Calculated properties

fluorinated α-phase Al2O3(0001) with 15.3 F per square nanometre, reaction Al* + 3 F* + 2 Zn(C2H5)2(g) → Al vacancy + AlF(C2H5)2(g) + 2 ZnF(C2H5)(g) at a top Al atom (originally bonded to 3 O and 3 F), simulation cell with a 1.37 nm² cross-section parallel to the surface; HSE06-D3(BJ)//r2SCAN+rVV10 (remark: r2SCAN+rVV10 missed its lab check on which materials etch); overall reaction energy, normalized per atom removed: 5.91 eV
bulk crystalline HfF4 [C2/c], etch reaction HfF4(s) + 2 CH3SH(g) → HfF2(SCH3)2(g) + 2 HF(g); RPBE//r2SCAN+rVV10 (remark: only r2SCAN+rVV10 has a lab check's verdict); overall reaction energy, normalized per atom removed: 2.47 eV
amorphous HfO2 surface with an F coverage of 6.7 nm⁻², reaction Hf* + 4 F* + 4 SiBr4(g) → Hf vacancy + HfBr4(g) + 4 SiFBr3(g) at a top Hf atom (originally bonded to 5 F and 1 O), simulation cell with a 1.19 nm² cross-section parallel to the surface; r2SCAN+rVV10 (remark: this method missed its lab check on which materials etch; one patch of a glass that a learned potential made; the surface is metastable, as it has a lower form); overall reaction energy, normalized per atom removed: 2.88 eV
(100) surface of β-ZrF4, reaction Zr* + 4 F* + 3 CF3COOH(g) → Zr vacancy + ZrF(CF3COO)3(g) + 3 HF(g) at a top Zr atom (originally bonded to 6 F), simulation cell with a 1.54 nm² cross-section parallel to the surface; ωB97M-V//r2SCAN+rVV10 (remark: r2SCAN+rVV10 missed its lab check on which materials etch); overall reaction energy, normalized per atom removed: 4.01 eV
amorphous AlF3, reaction Al* + 3 F* + CH4(g) → Al vacancy + AlF2(CH3)(g) + HF(g) at a top Al atom (originally bonded to 5 F), 1.39 nm² cell; RPBE//r2SCAN+rVV10 (remark: r2SCAN+rVV10 missed its lab check on which materials etch; one site of one small amorphous model); overall reaction energy, normalized per atom removed: 4.06 eV
glassy AlOF, reaction Al* + 3 F* + 2 Sn(acac)2(g) → Al vacancy + AlF(acac)2(g) + 2 SnF(acac)(g) at a top Al atom (originally bonded to 4 F and 2 O), rebuilt surface, 1.39 nm² simulation cell; RPBE//r2SCAN+rVV10 (remark: r2SCAN+rVV10 missed its lab check on which materials etch; one site of one small amorphous model); overall reaction energy, normalized per atom removed: 1.39 eV
(100) surface of β-ZrF4, reaction Zr* + 4 F* + SiBr4(g) → Zr vacancy + ZrF3Br(g) + SiFBr3(g) at a top Zr atom (originally bonded to 6 F), simulation cell with a 1.54 nm² cross-section parallel to the surface; RPBE//r2SCAN+rVV10 (remark: r2SCAN+rVV10 missed its lab check on which materials etch); overall reaction energy, normalized per atom removed: 0.42 eV
bulk crystalline ZnO [P63mc], etch reaction ZnO(s) + 2 HCl(g) + N2H4(g) → ZnCl2(N2H4)(g) + H2O(g); r2SCAN+rVV10; overall reaction energy, normalized per atom removed: -0.96 eV
bulk crystalline NiCl2 [R-3m], etch reaction NiCl2(s) + N2H4(g) → NiCl2(N2H4)(g); HSE06-D3(BJ)//r2SCAN+rVV10 (remark: only r2SCAN+rVV10 has a lab check's verdict); overall reaction energy, normalized per atom removed: 1.26 eV
bulk crystalline LaF3 [P-3c1], etch reaction LaF3(s) + N2H4(g) → LaF3(N2H4)(g); HSE06-D3(BJ)//r2SCAN+rVV10 (remark: only r2SCAN+rVV10 has a lab check's verdict); overall reaction energy, normalized per atom removed: 3.35 eV